Computed values

| Crystal | System | Method | Remark | Result |
|---|---|---|---|---|
| Ag replacing Al at the Σ5 (310) symmetric tilt boundary about [001] in the θ phase CuAl2 | A = 0.91 nm² per solute | r2SCAN | not checked against measurements | Rice-Wang change in the work of separation per solute atom (negative if embrittling) (solute at its most stable site on either fracture surface) -0.04 eV; change in the work of separation per area (solute at its most stable site on either fracture surface) -0.01 J/m²; free-surface segregation energy from a substitutional site in bulk CuAl2 (negative if bound) (solute at its most stable site on either fracture surface) -0.54 eV |
| Pd at the Σ7 (111) twist grain boundary in fcc Cu | one solute atom per 1.16 nm² | PBEsol | only its sign in r2SCAN was checked against measurements | Rice-Wang change in the work of separation per solute atom (negative if embrittling) (solute at its most stable site on either fracture surface) -0.15 eV |
| Pt at the (11-21)[1-100] symmetric tilt grain boundary in hcp Ru | one solute atom per 0.84 nm² | r2SCAN | only its sign was checked against measurements; the host has moments that may be an artifact | Rice-Wang change in the work of separation per solute atom (negative if embrittling) (solute at its most stable site on either fracture surface) -0.72 eV; change in the work of separation per area (solute at its most stable site on either fracture surface) -0.14 J/m² |
| Ag at the coincidence interface of Cu(111) with Mo(110) | one solute atom per 1.11 nm², matched at 10:8 surface cells, rotated by 5.3°, Mo strained by 0.3% and -1.7% | PBEsol | the same calculation in r2SCAN missed its lab check; an idealized interface, with no sites tried inside the Mo; the conductor would break within itself first | Rice-Wang change in the work of separation per solute atom (negative if embrittling) (solute on the Mo fracture surface) -0.34 eV |